Calculated properties

[r2SCAN meta-GGA] trigonal C6Si5Sn in P3m1: calculated band gap = 1.24 eV
[HSE03] orthorhombic AsBrV in Cmmm, at 3 GPa: calculated band gap = 0.00 eV